Calculated properties

RPBE + defect scattering theory run on PtAl2 (Fm-3m), rearranged defect that replaces one Al with C (remark: not checked against measurements; less reliable, as a host atom has left its site) finished: dilute-limit defect resistivity per at.% = 14.8 μΩ cm per at.%
LAK + defect scattering theory run on cubic Zr3Al (Pm-3m, #221), O–vacancy complex (O_i–V_Al) (remark: not checked against measurements) finished: dilute-limit defect resistivity per at.% = 17.1 μΩ cm per at.%
r²SCAN + defect scattering theory run on orthorhombic nickel monosilicide (NiSi) (Pnma, #62), P on Si's site near Si on Ni's site (remark: not checked against measurements) finished: direction-averaged residual resistivity per atomic percent in the dilute limit = 24.9 μΩ cm per at.%, a-axis residual resistivity per atomic percent in the dilute limit = 16.7 μΩ cm per at.%, Δρ0,b/c in the dilute limit = 24.7 μΩ cm per at.%, c-axis residual resistivity per atomic percent in the dilute limit = 33.4 μΩ cm per at.%
RPBE + defect scattering theory run on monoclinic CuAl (C2/m, #12), N–vacancy complex (N_i–V_Cu), vacancy on the 4i Cu site whose nearest neighbor is Al at 2.49 Å, cell with β = 125° (remark: not checked against measurements) finished: direction-averaged residual resistivity per atomic percent in the dilute limit = 21.4 μΩ cm per at.%
r²SCAN + defect scattering theory run on cubic lithium aluminide (LiAl) (Fd-3m, #227), N–vacancy complex (N_i–V_Li), in a hole beside the vacant site (remark: not checked against measurements; less reliable, as a host atom has left its site) finished: dilute-limit defect resistivity per at.% = 64.1 μΩ cm per at.%
PBEsol + defect scattering theory run on trigonal Ni2Al3 (P-3m1, #164), interstitial O atom (O_i), having pushed one Ni off its site (remark: not checked against measurements; less reliable, as a host atom has left its site) finished: direction-averaged residual resistivity per atomic percent in the dilute limit = 29.3 μΩ cm per at.%
RPBE + defect scattering theory run on orthorhombic hafnium monosilicide (HfSi) (Pnma, #62), single additional Hf atom, having taken the site of one Si, which it pushed off (remark: not checked against measurements; only the initial slope, as a whole at.% may add far less; less reliable, as a host atom has left its site; spin-orbit coupling would change it) finished: direction-averaged residual resistivity per atomic percent in the dilute limit = 125 μΩ cm per at.%
LAK + defect scattering theory run on tetragonal titanium trialuminide (Al3Ti) (I4/mmm, #139), single additional Ti atom, having taken the site of one Al, which it pushed off, D022 structure (remark: not checked against measurements; a host atom left its site as it relaxed) finished: direction-averaged residual resistivity per atomic percent in the dilute limit = 31.8 μΩ cm per at.%
r²SCAN + defect scattering theory run on Al3Zr (Pm-3m), interstitial N next to a vacancy of Zr (remark: not checked against measurements) finished: dilute-limit defect resistivity per at.% = 20.5 μΩ cm per at.%
LAK + defect scattering theory run on orthorhombic titanium disilicide (TiSi2) (Fddd, #70), single additional Cl atom, having taken the site of one Si, which it pushed off, with a the shortest axis and c the longest (remark: not checked against measurements; less reliable, as a host atom has left its site) finished: direction-averaged residual resistivity per atomic percent in the dilute limit = 21.5 μΩ cm per at.%